Compound & Symmetry & Case & Functional & Remark & Result \\
\hline
molybdenite (MoS$_{2}$) & P6$_{3}$/mmc & germanium on the molybdenum site (Ge$_{Mo}$) & G0W0@r2SCAN + r2SCAN+rVV10 relaxation energies & not converged with the cell's size; not checked against measurements & charge-state transition level (−1/−2) referenced to the VBM 0.86 eV \\
B-Ta$_{2}$O$_{5}$ & C2/c & argon interstitial (Ar$_{i}$) & r2SCAN with HSE06 band edges & a lower state may be missing; the carriers may be the host's own; the host's gap is unsure; the carriers probably lie mostly on the host's atoms; the guest may have taken a host atom's site & charge-state transition level (+3/0) referenced to the VBM 1.60 eV; charge-state transition level (+3/0) under the CBM 3.14 eV \\